Simulation summary

formula, symmetry, case, functional, remark, result, measured
Mg2LaAs2, No. 164, "+4.5% equibiaxial strain in (0001), other strain components zero", mBEEF, -, "near-Fermi-level density of states (DOS, window half-width ≈ 0.2 eV) 0.486 states/eV per atom; total energy per atom referenced to zero strain 40.69 meV/atom; mean in-plane normal stress in the tension-positive convention 5.545 GPa", -
CrMn2Ir3, No. 38, lattice parameters set to CrIr3Ru2 values, GGA-PBEsol, doubtful, net magnetization 0.1 μB per atom, -
La2SnBr2, No. 166, -, HSE06+D3, -, computed minimum direct energy gap 0.840 eV; hole effective mass (harmonic mean over directions) 0.549 m_0, -
PbNb2O6, No. 51, -, r²SCAN, -, hole effective mass (harmonic mean over directions) 1.401 m_0; median photon energy of the optical transitions 5.727 eV, -
KAlTe2, No. 71, -, SevenNet-l3i5+D3(BJ) (machine-learned potential), without LO-TO splitting, ω_max(Γ) 331 cm-1, -
Bi8Te3, R-3m, "-3% uniaxial strain along [0001], other dimensions held", SevenNet-0+D3(BJ) (machine-learned potential), -, total energy per atom referenced to zero strain 4.903 meV/atom; uniaxial normal stress (compression negative) -1.632 GPa, -
Cu2CdHfSe4, No. 121, -1% axial strain in the [001] direction, HSE, -, lattice parameter a 5.903 Å; lattice parameter c 11.34 Å; density 6.169 g/cm3; average distance from each atom to its closest neighbor 2.494 Å; shortest Se–neighbor distance in the first coordination shell 2.463 Å; longest Se–neighbour distance in the first coordination sphere 2.657 Å, -
Sr2Sc2O5, No. 123, -, r²SCAN, -, strong-absorption onset (α = 10 μm⁻¹) 4.778 eV; 589 nm reflectivity 11.86 %; refractive index at 589 nm 2.050; k at 589 nm 0.000; refractive index at 193 nm 2.723; k at 193 nm 1.156, -
IrPt3, No. 129, -, r²SCAN, -, computed band gap 0.0 eV, -
CoPd5, No. 155, "(0001) biaxial strain, ε = -2%", DFT-LDA, -, "near-Fermi-level density of states (DOS, window half-width ≈ 0.2 eV) 1.343 states/eV per atom; spin polarization P close to the Fermi level -55.07 %; maximum spin magnetic moment on a single atom 2.076 μ_B", -
ScFeC2, No. 38, "(001) biaxial strain, ε = -0.8%", MACE-MPA-0 (machine-learned potential), -, cell volume per atom 10 Å³ per atom, -
RhNiAgIn3, No. 38, "+2% equibiaxial strain in (001), other strain components zero", GGA-PBEsol, doubtful, total energy per atom referenced to zero strain 11.08 meV/atom, -
wurtzite CdO, -, +1% axial strain in the [11-20] direction, HSE, -, computed minimum direct energy gap 1.113 eV, unstrained CdO (Fm-3m): smallest direct gap 2.3 eV (approximate)
CoSi2, No. 191, -, DFT-LDA, doubtful: it includes the strain energy of another functional's geometry, structural energy difference relative to the I4/mcm form 741.9 meV/atom, -
NbAu7, No. 225, -, HISS, -, cell volume per atom 18 Å³ per atom, -
CsRbNbCl4Br2, No. 119, -1.5% axial strain in the [001] direction, SevenNet-l3i5 (machine-learned potential), -, cell volume per atom 34 Å³ per atom, -
RuRh2In3, No. 139, "+2.25% equibiaxial strain in (001), other strain components zero", r²SCAN, -, average distance from each atom to its closest neighbor 2.810 Å; shortest Rh–neighbor distance in the first coordination shell 2.810 Å; longest Rh–neighbour distance in the first coordination sphere 2.826 Å, -
Mg8Ag6AlIn, No. 139, -, PET-OMAD-S (machine-learned potential), -, shear modulus (VRH average) 18.99 GPa; VRH-averaged elastic modulus E 51.53 GPa; elastic constant C11 105.2 GPa; elastic constant C12 21.82 GPa; elastic constant C13 57.15 GPa; elastic constant C33 60.23 GPa, -
Y3Ru2In, No. 123, -, r²SCAN, -, enthalpy of formation -0.5 eV per atom, -
Nb4AlC2, No. 166, -, HSEsol, -, computed band gap 0.0 eV, -
TiMnIrSn, No. 216, -, SCAN, -, computed band gap 0.6 eV, -
PbMg7S6Se2, P3m1, on the lattice of CdMg7S6Se2, HSE, -, computed minimum direct energy gap 2.669 eV; hole effective mass (harmonic mean over directions) 3.361 m_0, -
AlB3NP3, No. 6, -, revTPSS, doubtful: it includes the strain energy of another functional's geometry, enthalpy of formation -0.1 eV per atom, -
Hf3Zr3PdSb2, P-62m, -, r²SCAN, -, cell volume per atom 22 Å³ per atom, -
W3S2Se4, No. 156, -, HLE16, -, me* 0.53 m_0, -
GeS2, No. 122, -, r²SCAN, -, me* 0.87 m_0, -
C3H12AlN, No. 160, pressurized to 2 GPa, r2SCAN+D3(BJ), -, computed band gap 5.9 eV, -
Fr3HBr2, No. 164, lattice parameters set to Fr3HCl2 values, HSEsol, -, computed minimum direct energy gap 3.931 eV; shear modulus (VRH average) 6.28 GPa; VRH-averaged elastic modulus E 16.61 GPa; elastic constant C11 22.09 GPa; elastic constant C12 9.25 GPa; elastic constant C13 14.66 GPa, -
alpha-AgSbS2, No. 15, initial symmetry: Cc (No. 9), r²SCAN, -, minimum Ag–neighbor distance d_min 2.389 Å, -
C6H14N4O6, No. 14, "(100) biaxial strain, ε = +4.5%", DFT-LDA, doubtful, me* 8.91 m_0, -
Ag2PbGeO4, No. 187, -, PET-OMat-S (machine-learned potential), -, lowest optical phonon frequency at Γ (imaginary shown as negative) -154.5 cm-1, -
Rb2Sn2AsBi, No. 156, -, TASK, -, hole effective mass (harmonic mean over directions) 0.235 m_0, -